Calculated properties

compound & space group & system & observed & theory & shear modulus [GPa] & Young's modulus of elasticity [GPa] \\
\hline
orthorhombic ReRbN₂S & Pbcm & - & - & r2SCAN & 7 & 19 \\
hexagonal ZnKP & P6₃/mmc & - & - & r2SCAN+rVV10 & 32 & 77 \\
orthorhombic TiPO₃F₃ & Pca2₁ & - & - & r2SCAN+rVV10 & 11 & 27 \\
Gd2Pt17 & P-6m2 & - & - & PBE & 70 & 187 \\
La2Mo5N9 & P4/mmm & - & - & r2SCAN & 128 & 327 \\
tetragonal Fe₂TbH₂ & I4̄ & - & - & PBE & 35 & 94 \\
Si3(PO4)N3 & R3m & - & - & r2SCAN & 139 & 349 \\
Hf2PbC & P63/mmc & - & - & r2SCAN & 82 & 205 \\
orthorhombic IrNi₂Re & Pmmn & - & - & r2SCAN & 104 & 281 \\
rock-salt PbSe & - & - & shear modulus 25.3 GPa (rock salt, ultrasonic sound velocity), Young's modulus 66.9 GPa (clausthalite) & r2SCAN+rVV10 & 31 & 77 \\
trigonal Be₄HfC₃ & P3̄m1 & - & - & r2SCAN+rVV10 & 155.9 & 372 \\
monoclinic Mg₃LuTlS₅ & P2/m & - & - & r2SCAN+rVV10 & 43 & 105 \\
beta-Nb₂N & P3̄1m & - & - & r2SCAN & 134 & 346 \\
orthorhombic Sc₂BaOF₆ & Amm2 & - & - & r2SCAN & 45 & 114 \\
tetragonal Co₂CaP₂ & I4/mmm & - & - & r2SCAN & 87 & 202 \\
monoclinic ReVO₆ & P2₁ & - & - & r2SCAN+rVV10 & 55 & 121 \\
orthorhombic Ir₄GdB & Cmmm & - & - & r2SCAN & 104 & 275 \\
orthorhombic Ni₂Fe₄Y₃Ge₃Si₃ & Imm2 & - & - & r2SCAN & 69 & 174 \\
orthorhombic Pt₂Ti₇B₁₀ & Cmmm & - & - & PBE & 183 & 435 \\
chalcopyrite AgTlTe₂ & - & - & - & r2SCAN+rVV10 & 12 & 32 \\
tetragonal Cr₂VB₂ & P4₂/mnm & - & - & r2SCAN & 226 & 544 \\
cubic Ni₃Zr₃Sb₄ & I4̄3d & - & - & r2SCAN+rVV10 & 72 & 184 \\
trigonal PdCs₂F₆ & P3̄m1 & - & - & r2SCAN+rVV10 & 15 & 38 \\
orthorhombic NiFeW₂B₂ & Pmn2₁ & treated as non-magnetic & - & r2SCAN & 200 & 503 \\
trigonal CrB₃P₅ & P3m1 & - & - & r2SCAN & 140 & 326 \\
orthorhombic CuY₂Si₃ & Pmm2 & - & - & r2SCAN & 71 & 174 \\
hexagonal Sn₅Ba & P6/mmm & - & - & r2SCAN & 14 & 38 \\
orthorhombic NiWB & Pnma & - & - & r2SCAN & 177 & 451 \\
orthorhombic Tl₄CO₃Cl₂ & Pmm2 & - & - & r2SCAN+rVV10 & 6 & 17 \\
hexagonal Co₃ZrB₂ & P6/mmm & treated as non-magnetic & - & r2SCAN & 153 & 386 \\
tetragonal CoMgGe & P4/nmm & treated as non-magnetic & - & r2SCAN & 57 & 145 \\
cubic In₂EuO₄ & Fd3̄m & - & - & r2SCAN+rVV10 & 35.1 & 97.1 \\